Simulation summary

Within r2SCAN, Sr3Sn3Bi4 (space group P2_1/m) (treated as non-magnetic) is found to have a density of 6.64 g/cm³, a cohesive energy of 2.98 eV/atom and a states at Fermi level of 0.154 per eV per atom.

Within r2SCAN, AlIrO3 (space group P2_1/c) is found to have a density of 9.03 g/cm³, an energy above competing phases of 99 meV/atom, a cohesive energy of 5.83 eV/atom and a states at Fermi level of 0.33 per eV per atom.

Li2O (space group Pnma) was studied in r2SCAN, where its density equals 2.19 g/cm³, its energy above competing phases equals 89 meV/atom and its cohesive energy equals 3.89 eV/atom. Experimentally, Li2O (Fm-3m) has a cohesive energy of 4.16 eV per atom. Experimentally, Li2O (cubic, Fm-3m) has a density of 2.02 g/cm³ (298 K).

Cu3AlAs2 (space group Pmm2) was studied in r2SCAN+rVV10, where its density equals 6.24 g/cm³, its energy above competing phases equals 41 meV/atom, its cohesive energy equals 3.87 eV/atom and its states at Fermi level equals 0.22 per eV per atom.

ZnAl2SnO6 (space group Cm) was studied in r2SCAN+rVV10, where its density equals 5.43 g/cm³ and its energy above competing phases equals 59 meV/atom.

TaOsC (space group P3) was studied in r2SCAN, where its density equals 17.44 g/cm³, its energy above competing phases equals 44 meV/atom, its cohesive energy equals 8.31 eV/atom and its states at Fermi level equals 0.41 per eV per atom.

CuIn2GeO6 (space group Pbca) was studied in r2SCAN, where its density equals 6.68 g/cm³, its energy above competing phases equals 21 meV/atom and its cohesive energy equals 4.57 eV/atom.

Within r2SCAN+rVV10, Ti2VTeSe4 (space group P-1) is found to have a density of 5.57 g/cm³, an energy above competing phases of 23 meV/atom, a cohesive energy of 4.66 eV/atom and a states at Fermi level of 0.13 per eV per atom.

Within r2SCAN+rVV10, Li8AsCl5 (space group C2/m) is found to have a density of 1.86 g/cm³, an energy above competing phases of 84 meV/atom and a cohesive energy of 3.28 eV/atom.

Al4C7 (space group R-3m) (treated as non-magnetic) was studied in r2SCAN+rVV10, where its density equals 2.47 g/cm³ and its cohesive energy equals 6.09 eV/atom.

Na2AgCr2O8 (space group P-1) was studied in r2SCAN+U, where its density equals 3.63 g/cm³ and its energy above competing phases equals 6 meV/atom.

AcAgCdSb2 (space group P3m1) was studied in r2SCAN+rVV10, where its density equals 7.70 g/cm³, its energy above competing phases equals 46 meV/atom and its cohesive energy equals 3.42 eV/atom.